Simulation summary

BiSbTe3 (Cm) / PET-OMat-S+D3(BJ) (machine-learned potential) / energy relative to the Cm order with 41% unlike pairs 1.777 meV/atom